Calculated properties

compound  method  reaction entropy at 298 K and 1 bar [J/(mol K)]  zero-point contribution to the reaction enthalpy [kJ/mol]
the gas-phase oxidative addition Pt(CH3)2(CO)2 + SiH2Cl2 → PtH(SiHCl2)(CH3)2(CO)2  ωB97X-D3(BJ)  -177.4  5.2